RPBE run on O lattice diffusion in bcc Nb (remark: the same calculation in r2SCAN missed its lab check) finished: interstitial O hop barrier = 0.93 eV